DFT results

formula & system & method & remark & band position (harmonic approximation) [cm-1] \\
\hline
α-cristobalite SiO2(101) with 4.9 single silanols per nm² & gain peak (mostly the O-H stretch of OH bonded to Ru) in the infrared difference spectrum (after less before, reacting groups only, field normal to the surface, 20 cm-1 line width) of the step O-Ru(C5H5)* + H2O + H2O → O-Ru(OH)* + CpH + H2O (earlier: RuCp2 binds at O-H and loses Cp as CpH), 1.6 nm² cell & r2SCAN+rVV10 & such values missed their lab check in r2SCAN+rVV10; the product may have lower forms & 3818 \\